Calculated properties

HgAsSb in P3m1, -1% biaxial strain in the (0001) plane by mBEEF → average in-plane stress (σxx + σyy)/2 (tensile > 0) -0.872 GPa
V₂GaC MAX phase, ε_biax = +2.4% in the (101̄0) plane by MACE-MPA-0 (machine-learned potential) → cell volume per atom 12.3 A^3/atom
orthorhombic MgSnSTe in No. 38 by MS-B86bl → cell volume per atom 26.9 A^3/atom
orthorhombic CCl₂F₃I in No. 64, +2.4% strain applied along the [001] axis by r2SCAN+D3(BJ)-ATM → hole eff. mass (directional harmonic avg.) 1.403 mₑ, strain energy Es 0.352 meV atom⁻¹, applied uniaxial stress (σ > 0 for tension) 0.233 GPa
tetragonal Ag₄CuAuNb₂Te₈ in No. 119 by PET-OMat-S (machine-learned potential) → E_form -0.28 eV per atom
orthorhombic Cd₃MnS₃Se in No. 38 by MACE-MPA-0+D3(BJ) (machine-learned potential) → Hill shear modulus 12.00 GPa, Young's modulus (Voigt–Reuss–Hill average) 33.48 GPa, Poisson's ratio (Hill) 0.395, longitudinal acoustic velocity (polycrystalline average) 3.833 km s⁻¹, transverse elastic wave velocity in the polycrystal 1.596 km s⁻¹, elastic Debye temperature θD 183.8 K
orthorhombic Sr₂PbSb₂ in No. 36 by DFT (PBEsol) (remark: doubtful) → orientationally averaged electronic relative permittivity εr,∞ 18.25, orientationally averaged refractive index in the long-wavelength limit 4.272
monoclinic Ba₃IrO₆ in No. 12, ε_biax = +2.4% in the (010) plane by HSE06 hybrid DFT → calculated E_gap 1.67 eV
rhombohedral HfTi₃C₃Si in No. 160 by AM05 → calculated E_gap 0.00 eV
tetragonal ordered In₀.₅Al₀.₅P in No. 115 by GFN1-xTB (tight binding) → cell volume per atom 23.8 A^3/atom
L12 TiAl₃ by GW (G₀W₀@PBE) → calculated E_gap 0.00 eV; vs experiment: TiAl3 (phase not stated): band gap 0 eV (metallic, no gap)
cubic Ti₆CoPd in No. 200 by DFT-LDA → calculated E_gap 0.00 eV
orthorhombic Pt₂Ag₅Au₅ in No. 47, +2% strain applied along the [010] axis by vdW-DF-C09 → average DOS within approximately ±0.4 eV of the Fermi level 0.373 states/eV per atom
tetragonal La₂RhIn₈ in No. 123 by r2SCAN meta-GGA → average DOS within approximately ±0.4 eV of the Fermi level 0.395 states/eV per atom
rhombohedral Co₃Zn₄ in No. 166 by PBEsol+SOC → net magnetization 0.53 μB/atom
monoclinic WV₃O₈ in No. 10 by DFT (PBEsol) → net magnetization 0.34 μB/atom